Within DFT (PBEsol), platinum at the copper position in CuBS2 (I-42d) (site fraction 1/8) (remark: doubtful) is found to have a total spin moment m_s of the cell of 0.024 μB and a maximum atom-resolved spin moment of 0.008 μB. Cl substituting for Se in FeTeSe (P2/m) (1 in 8) was studied in HSEsol, where its total spin moment m_s of the cell equals 1 μB and its maximum atom-resolved spin moment equals 0.746 μB. Within DFT (PBEsol), aluminum at the germanium position in InGeO3 (P-31m) (site fraction 1/6) is found to have a total spin moment m_s of the cell of 0.926 μB and a maximum atom-resolved spin moment of 0.174 μB. Antimony at the tin position in ZrSnSe4 (I-4) (site fraction 1/5) was studied in DFT (r2SCAN), where its total spin moment m_s of the cell equals 1 μB and its maximum atom-resolved spin moment equals 0.101 μB. Germanium at the indium position (site 2 of 2) in In2GaAl3P6 (Pm) (site fraction 1/4) was studied in rev-vdW-DF2 (remark: doubtful), where its total spin moment m_s of the cell equals 0.010 μB and its maximum atom-resolved spin moment equals 0.001 μB. A neutral aluminum vacancy (next to 6 Al and 6 Hf) in Hf3VAl2C2 (P3m1) (32-atom host supercell) was studied in vdW-DF-cx (remark: doubtful), where its total spin moment m_s of the cell equals 0.631 μB. Within DFT (r2SCAN), a neutral antimony vacancy in RbAlSbH (R3m) (32-atom host supercell) (remark: doubtful: the moment doesn't fit the electron count, so bands are partly filled on this k-mesh) is found to have a total spin moment m_s of the cell of 0.556 μB and a maximum atom-resolved spin moment of 0.017 μB. Within MS1, strontium at the yttrium position in KYIn2Cl6 (R3) (site fraction 1/4) is found to have a total spin moment m_s of the cell of 0.999 μB and a maximum atom-resolved spin moment of 0.428 μB.